{"formula": "FeRhPdMn", "sg": "I-4m2", "case": "9 GPa", "xc": "r²SCAN", "remark": "doubtful: it relaxed to a cell whose proportions differ from the given one's by over 8%", "DOS near E_F (about ±0.2 eV) [states/eV per atom]": 0.420, "mean magnitude of the group velocity on the Fermi surface [10⁵ m/s]": 4.746, "electron spin polarization in an energy window around E_F [%]": 21.93, "maximum atom-resolved spin moment [Bohr magnetons]": 3.944}
{"formula": "Z-phase NbCrN", "case": "+1.6% biaxial strain parallel to (100)", "xc": "r²SCAN", "DOS near E_F (about ±0.2 eV) [states/eV per atom]": 0.365, "E(ε) − E(0) [meV/atom]": 9.357, "average in-plane normal stress (+ tensile, − compressive) [GPa]": 8.405}